Calculated properties

formula; symmetry; system; functional; mean atomic volume [Å3/atom]
tetragonal PdPtNi2GeSi; P4mm, tetragonal; -; MACE-MPA-0 (machine-learned potential); 13.4
hexagonal CuIn intermetallic; P6_3/mmc, hexagonal; -; WC; 18.6
tetragonal zirconium indium silicide (ZrInSi2); P4/mmm, tetragonal; -; DFT (PBEsol); 17.8
cubic Ag4HF3; Pm-3m, cubic; -; DFT (PBEsol); 13.8
orthorhombic YNi4Ga intermetallic; Cmmm, orthorhombic; -; PET-OMat-S (machine-learned potential); 14.1
hexagonal SrCo2Al9 intermetallic; P6/mmm, hexagonal; -; r2SCAN meta-GGA; 17.3
rhombohedral KHCl2; R-3m, rhombohedral; -; optPBE-vdW; 30.6
cubic hafnium antimonide (Hf3Sb); Pm-3n, cubic; -; HSE06 hybrid DFT; 21.6
RuO4; I-42m; -; DFT-LDA; 13.5
tetragonal PdCuGa2 intermetallic; P4/mmm, tetragonal; -; r²SCAN+D3(BJ)-ATM; 13.8
LiMoOsAl; F-43m; +2.4% biaxial strain in the (001) plane; MS0; 13.9
tetragonal titanium rhodium copper silicide (TiRhCuSi2); I-4m2, tetragonal; -; PET-OMat-S (machine-learned potential); 14.2